Simulation summary

hybrid DFT (HSE06) predicts that C-site B complexed with H in the vicinity of the interface between SiO2 and basal-plane 4H-SiC (interface 1 (SiO2 on the silicon face, (0001), of 4H-SiC), 6.4 Å into the 4H-SiC) (remark: one site in one model; the passivant doesn't stay bonded at the defect; not checked against measurements) has a binding energy (positive if bound) relative to interstitial H 7.0 Å into the 4H-SiC (Fermi level at the CBM of 4H-SiC) of -0.37 eV. HSE06 ΔSCF on r2SCAN+rVV10 geometries gives a W atom (in C12H30N4W; bonded to 4 N, and to 2 O of the surface) of reacted W(NtBu)2(NMe2)2 (turned into C12H31N4OW (with OH from the slab, on Hf and O)) on hydroxylated monoclinic HfO2(-111), with 2.3 terminal OH and 2.3 bridging OH per nm² (coverage 0.57 per nm²) (remark: not checked against measurements; other products may be lower; less sure for a transition metal in a compound) a core-level W 4f7/2 binding-energy shift (relative to W bonded to 4 N in gaseous W(NtBu)2(NMe2)2) of 0.39 eV. r2SCAN+rVV10 predicts that a surface W atom (bonded to 10 W, and to 2 C of the adsorbate; 0.1 Å above the adsorbate-free surface's top heavy atom; one of 2 alike) beside the adsorbed product of the step CoCp2 → Co(C5H5)* + C5H5* on bare W(110) (coverage 0.88 per nm²) (remark: the product may have lower forms) has a shortest bond length W-W of 2.71 Å, a longest bond length W-W of 3.24 Å, a shortest bond length W-C (to the adsorbate) of 2.36 Å and a longest bond length W-C (to the adsorbate) of 2.42 Å. HSE06 ΔSCF on r2SCAN geometries predicts that a Zn atom (neighbours O at 1.96, 2.04, 2.04 and 2.50 Å; H at 1.68 Å; nearest metal Zn at 2.94 Å; 1.68 Å from the defect) at an O vacancy holding two H (charge 0; as two H on metals; the missing O was bonded to 2 In and 2 Zn; nearest metals In at 2.0 Å, Zn at 2.1 Å, Zn at 2.2 Å, In at 2.9 Å and Ga at 3.1 Å) in a-InGaZnO (In:Ga:Zn = 1:1:4) (remark: not checked against measurements; a learned potential made the glass) has a core-level Zn 2p binding-energy shift (relative to its element's mean in the defect-free film) of 0.34 eV. DFT (r2SCAN) predicts that B on Al's site next to a vacancy of Al in wurtzite AlN in P63mc (charge -2, C1 symmetry) has a bond length B-N (the shortest at the defect) of 1.585 Å and a net spin moment of 1 μB. rev-vdW-DF2 gives the reaction Sc(acac)3* + H* → Sc(acac)2* + Hacac* on Sc/Si-terminated ScSi(010) (axes c < a < b) (Hacac: acetylacetone (enol), acac: acetylacetonate) (remark: this method missed its lab check) an activation barrier from the separately adsorbed reactants of 2.65 eV. binary-encounter-Bethe (BEB) theory on G0W0 levels//ωB97X-D3(BJ) predicts that gaseous GaCl2(OH2) (name: aquadichlorogallium) (remark: not checked against measurements) has a total electron-impact ionization cross section at 10 eV of 0.144 Å², a total electron-impact ionization cross section at 12 eV of 0.505 Å², a total electron-impact ionization cross section at 15 eV of 2.28 Å², a total electron-impact ionization cross section at 20 eV of 5.12 Å², a total electron-impact ionization cross section at 30 eV of 8.84 Å² and a total electron-impact ionization cross section at 50 eV of 11.8 Å². DFT (r2SCAN) predicts that a K_W center in tungsten mononitride in Pm-3m (remark: not checked against measurements) has a solution energy (against bulk K and bulk W) of 7.59 eV. hybrid DFT (HSE06) gives an O vacancy with one H 3.3 Å away (charge 0; as H on metal; the missing O was bonded to 4 Zn; the metals nearest to the vacant site are In at 1.8 Å, Zn at 2.0 Å, Zn at 2.1 Å, In at 2.5 Å and Zn at 3.4 Å) in amorphous In-Zn-O with In:Zn = 1:5 (remark: not checked against measurements; a learned potential made the glass; a separate and much higher structure than the next lower charge's; it may ionize in a larger cell) an energy relative to the mean of the two neighbouring charge states (positive if this form is never stable) of 2.60 eV. r2SCAN+rVV10 predicts that a shorted capacitor of tetragonal (P42/nmc) ZrO2 (100) between Rh(110) electrodes (8 cation planes thick, clamped to the polar phase's lattice, pseudocubic indices, fourfold axis in the plane along the polar phase's long axis, fcc Rh strained to fit the film, abrupt single-domain model, at the narrower of its two interfaces) (remark: not checked against measurements; the film reconstructed here) has a distance from the film's outermost cations to the electrode's first plane of 2.72 Å, a buckling of the electrode's first plane of 0.33 Å, a Bader charge of the nearer half of the electrode of 0.13 e/nm², a mean Bader charge of the film's outermost O of -1.20 e and a greatest height of the film's O beyond its outermost cations of 1.01 Å. r2SCAN with HSE06 band edges predicts that Mn on Zr's site in Pb2ZrTiO6 in R3m (remark: not converged with the cell's size; less sure for a partly filled d or f shell; a charge may not be stable; the host's gap is unsure; this method missed its lab check) has a transition level above valence band (+3/+2) of 0.24 eV and a transition level below conduction band (+3/+2) of 3.64 eV. ωB97M-V//ωB97X-D3(BJ) gives the exchange reaction HfI4(g) + BCl3(g) → HfClI3(g) + BCl2I(g) (remark: not checked against measurements) a transition-state enthalpy at 298 K (relative to the separated reactants, singlet path, step 1 of 2) of 14.6 kJ/mol. rev-vdW-DF2 on r2SCAN+rVV10 geometries gives the reaction La-O + NH3 → La-NH2 + H-O of one molecule with one La-O bond in glassy La2O3 (minimum over the sampled bonds of this type) (remark: the same calculation in r2SCAN+rVV10 missed its lab check on reaction energies; a learned potential made the glass; the search is unsure in glasses with a metal; the attacked bond doesn't fully break) a reaction energy (from the free gas and the empty glass, negative if favourable) of -0.74 eV. TASK on r2SCAN+rVV10 geometries gives Ge-doped 2H-MoSe2 (P63/mmc) with 2.08% of Se sites substituted (6.7×10²⁰ cm⁻³) (layered bulk, periodic dopants (q = 0), undoped r2SCAN+rVV10 cell, w/o SOC) (remark: not checked against measurements) an energy of the conduction valley at 0.25 of the way from K to H relative to the band edge (undoped host) of 0.033 eV, a change on doping in the energy of the conduction valley at 0.25 of the way from K to H relative to the band edge of 0.002 eV, a depth of the valence valley at K below the valence band edge (undoped host) of 0.329 eV and a change on doping in the depth of the valence valley at K below the valence band edge of -0.182 eV. DFT (r2SCAN) gives tungsten substituting for gallium near the interface of amorphous SiO2 on amorphous InGaZnO4 (z = 0.3 Å into amorphous InGaZnO4, with z = 0 at interface 1) (remark: one site in one model; shallow levels aren't counted) a stable charge with the Fermi level at the VBM of amorphous InGaZnO4 of 3 e and a stable charge with the Fermi level at the CBM of amorphous InGaZnO4 of 2 e. DFT (r2SCAN) gives W-site Co at the commensurate tetragonal WSi2(110)/TiN(111) heterointerface, Ti-terminated on the TiN side (solute coverage 1 atom per 0.71 nm², 4:9 coincidence cell, 0.2° rotation, TiN strained 1.2% and 0.4%) (remark: not checked against measurements; an idealized interface, with no sites tried inside the TiN; the conductor would break within itself first) a free-surface segregation energy from a substitutional site in bulk WSi2 (negative if bound) (solute on the WSi2 fracture surface) of -2.67 eV. hybrid DFT (HSE06) gives (O2)_i in a-InGaO (In:Ga = 2:1) (at a site beside a void where it rests at charge 0 as a triplet O2 molecule, with O bonded to In at 2.33 Å, In at 2.52 Å, and O bonded to In at 2.64 Å, In at 2.65 Å, Fermi level at the conduction band minimum, against O2 gas) (remark: a learned potential made the glass; not checked against measurements, and a related check on crystals missed; without dispersion; one site in one model) a formation energy (charge -1) of 1.13 eV and a formation energy (charge -2) of 0.32 eV. r2SCAN+rVV10 gives an isolated Mn adatom on Cu(110) under 3% biaxial tensile strain (remark: not checked against measurements; the adatom is metastable, as it's lower once it enters or rearranges the surface) a hopping diffusion barrier in the easiest direction of 0.115 eV, a hopping diffusion barrier in the second easiest direction of 1.096 eV and a barrier for exchange with a surface atom of 0.263 eV. DD-r2SCAN predicts that the (Zn_Ga–Zn_Ga) defect complex in hexagonal gallium nitride (lowest-energy configuration for each charge state) (remark: not checked against measurements) has a relaxation volume (charge -1, Fermi level at the valence band top) of 3.7 Å³, a relaxation volume (charge -1, Fermi level at the conduction band bottom) of -2.3 Å³, a slope of the formation energy with tensile biaxial strain in the (001) plane (charge -1, Fermi level at the valence band top) of -11 meV/%, a slope of the formation energy with tensile strain under uniaxial stress along [100] (charge -1, Fermi level at the valence band top, minimum over orientations) of -24 meV/% and a slope of the formation energy with tensile strain under uniaxial stress along [100] (charge -1, Fermi level at the valence band top, maximum over orientations) of 37 meV/%. DFT-PBEsol gives the band of the bend of OH bonded to two Al (the 3rd highest in wavenumber of 4 such; 2 modes per cell) at the reacting site before the step Ru(chd)(CO)3 → Ru(chd)(CO)2* + CO (chd = 1,3-cyclohexadiene) on hydroxylated α-Al2O3(0001), with 15.3 bridging OH per nm² (1.4 nm² cell) (remark: not checked against measurements; less sure, as it couples to atoms that were held; rough, from few k-points) an infrared intensity (per cell, summed over both in-plane directions) of 240 km/mol. hybrid DFT (HSE06) gives a Rh_Hf center in ordered Hf0.5Zr0.5O2 in Pc (spin state with total moment 0 μB for defect charge -3 and 1 μB for defect charge -4, metastable form of the defect at charge -3) (remark: it has rearranged away from the named sites; one charge is never the lowest (negative U)) a mass-weighted displacement ΔQ between the charge states (-3/-4) of 4.27 amu^½ Å and a largest displacement of an atom between the charge states (-3/-4) of 0.53 Å. PBEsol ΔSCF on HSE06 geometries gives an O atom (bonded to 1 W at 1.78 Å and 2 Zn at 2.07 to 2.30 Å; bonded to the added W; 5.3 Å into the amorphous InGaZnO4 from the interface) at W on Ga's site with added H (charge +4; 6.7 Å into the amorphous InGaZnO4 from the interface) in a stack of a-Al2O3-coated a-InGaZnO4 (remark: atoms' shifts narrowly missed their lab check; one small model of the interface; includes a wider rearrangement of the stack) a core-level O 1s binding-energy shift (relative to the mean line inside the amorphous InGaZnO4 without the defect) of 1.18 eV, an initial-state part of the O 1s shift (relative to the mean line inside the amorphous InGaZnO4 without the defect) of 1.30 eV and a final-state (screening) part of the O 1s shift (relative to the mean line inside the amorphous InGaZnO4 without the defect) of -0.12 eV. RPBE//rev-vdW-DF2 gives Si2Cl6(a) → SiCl2SiCl3(a) + Cl(a) on Si-terminated NbSi2(10-12) predosed to a coverage of 5.2 I atoms/nm² (A = 1.53 nm²) (remark: DFT didn't follow the whole path) an energy of the transition state relative to the gas-phase reactant of 2.44 eV. RPBE on r2SCAN geometries gives amorphous TiSi with one Ti atom replaced by Sb (unweighted average over sites) (remark: not checked against measurements; a learned potential made the glass; some hops differ from the host atom's; sites were chosen for an easy hop of the host's atom) a binding energy to a neighbouring Ti vacancy (positive if they attract) of -0.06 eV. LAK on r2SCAN geometries gives an O atom (bonded to 3 In and 1 Ga; 2.98 Å from the defect) at interstitial H (charge -1; as H on metal; nearest metals Zn at 1.6 Å, In at 1.9 Å, In at 3.1 Å, In at 3.3 Å and Zn at 3.5 Å) in a-InGaZnO (In:Ga:Zn = 2:1:3) (remark: such values missed their lab check; a learned potential made the glass; usually not the lowest form at this charge) a quadrupole coupling C_Q of ¹⁷O of 3.21 MHz. PBEsol (partly with r2SCAN force constants) + T-matrix and Boltzmann transport gives a Mg_Ga center in α-gallium oxide (q = +1, w/o free-carrier scattering, directional avg.) (remark: the same calculation in r2SCAN missed its lab check on dopants that give free carriers; the defect's scattering is probably a little low) a threshold defect concentration (lowering the lattice thermal conductivity at 300 K by 10%) of 6.6e+19 cm⁻³ and a threshold defect concentration (lowering the lattice thermal conductivity at 300 K by 50%) of 9.9e+20 cm⁻³. r2SCAN + T-matrix and Boltzmann transport predicts that a vacant Sb lattice site in zinc blende gallium antimonide (defect charge +3, concentration 1e20 cm⁻³, carrier-phonon scattering not included) (remark: this method missed its lab check on dopants that give free carriers; the defect's scattering is probably a little low; a lower structure may have been missed; this charge state may not be the stable one) has a reduction of the lattice thermal conductivity at 300 K of 74 % and an added thermal resistivity at 300 K of 79 m K/kW. RPBE predicts that Cl substituting for Si at the metastable form of the coincidence interface of Si-terminated NiSi2(111) with N-terminated TiN(111) (solute coverage 1 atom per 0.88 nm², 7:12 coincidence cell, 10.9° rotation, TiN strained -2.8% and -2.8%) (remark: not checked against measurements; an idealized interface, with no sites tried inside the TiN; the clean interface may be only metastable; the solute relaxes over 1 Å off that site) has a segregation energy from a substitutional site in bulk NiSi2 (negative if bound) (most stable site) of -1.65 eV. HSE06 on r2SCAN geometries gives an In atom (bonded to 5 O and 1 H; to 6 O without the defect; 2.04 Å from the defect) at an O vacancy holding one H (charge +1; as H on metal; the missing O was bonded to 3 In and 1 Zn; nearest metals In at 2.2 Å, In at 2.3 Å, Zn at 2.5 Å, In at 2.6 Å and Ga at 3.3 Å) in amorphous In-Ga-Zn oxide (In:Ga:Zn = 4:1:1) (remark: such values missed their lab check, which had only other elements; a learned potential made the glass) a quadrupole coupling C_Q of ¹¹⁵In of 125 MHz. rev-vdW-DF2 gives N adsorbed on Al/Sc-terminated Al3Sc(111) (N adlayer at 4.6 at./nm² (4 at./cell), energetically preferred site of the most weakly held atom, rest of the layer still on the surface) a distance from N to the nearest Sc of 2.38 Å. hybrid DFT (HSE06) predicts that the (N_O–N_O) defect complex in anatase titanium dioxide (charge +1, spin 1/2, about Cs symmetry, nucleus: Ti with 5 O at 1.93 to 2.01 Å and 1 N at 2.05 Å, 2.05 Å from the atom with the most spin) (remark: this charge is never the stable one) has a net spin on the atom (in its Voronoi cell) of 0.139 electrons, a net p spin on the atom (in its PAW sphere) of 0.001 electrons and a net d spin on the atom (in its PAW sphere) of 0.133 electrons. HISS gives a near-interface H_i at the GaN(0001)/Al2SiO5 interface (depth 5.0 Å in amorphous Al2SiO5 from interface 1 (Ga-polar (0001) GaN/a-Al2SiO5), q = +1: bonded to 1 O, q = -1: bonded to 1 Si) (remark: one site in one model; one charge is only metastable; the H stays a proton, with its electrons on the stack's own atoms; the same calculation in HSE06 missed its lab check) a transition level above valence band of GaN (+1/0) of 5.97 eV.